- Rh₃MgLa₂Si₄ (space group P-4m2, No. 115): r2SCAN absolute value of eQV_zz/h at the magnesium nucleus 0.476 MHz, highest pure quadrupole resonance frequency of magnesium 0.143 MHz
- Sc2Ni (space group Fd-3m): r2SCAN average volume of scandium atoms by Bader partitioning 13.5 Å^3, average volume of nickel atoms by Bader partitioning 24.9 Å^3
- Tb3Cu4Sn4 (space group Immm): r2SCAN N(E_F) with SOC 0.19 per eV per atom
- Cu₃CaP₂ (space group C2/m, No. 12): r2SCAN Drude plasma energy ħΩ_p 2.70 eV, Fermi velocity v_F (rms) 5.02 ×10⁵ m/s, ρλ 36.7 ×10⁻¹⁶ Ω m², smallest principal plasma frequency 1.79 eV, ω_p,max 3.13 eV, ρ × λ (best axis) 28.4 ×10⁻¹⁶ Ω m²
- TiCr₃Na₃Se₈ (space group R-3m, No. 166): r2SCAN formation energy -1.13 eV atom⁻¹
- ordered TlI₀.₂Cl₀.₈ (space group C2/m, No. 12): r2SCAN+rVV10 ⟨q_Bader⟩(Tl) 0.70 e, ⟨q_Bader⟩(I) -0.57 e, ⟨q_Bader⟩(Cl) -0.73 e
- NH₄AmHP₃O₁₀ (space group P-1, No. 2): r2SCAN+rVV10 absolute difference between majority- and minority-spin VBM energies 2.15 eV, fully spin-polarised energy range at the bottom of the conduction band 2.58 eV
- Ga₂Co₆Hf₃ (space group Im-3m, No. 229): r2SCAN absolute value of eQV_zz/h at the cobalt nucleus 19.0 MHz, highest pure quadrupole resonance frequency of cobalt 4.01 MHz, zz component of the Ga electric-field-gradient tensor in its principal axis system 6.78 ×10²¹ V/m², EFG asymmetry parameter η at the Ga site 0.00, absolute value of eQV_zz/h at the gallium nucleus 28.0 MHz, highest pure quadrupole resonance frequency of gallium 14.0 MHz